Computed values

GaAl2InP3Sb (P1), on the lattice of InAl2GaAs3Sb by HSE06 hybrid DFT => theoretical smallest direct gap 1.134 eV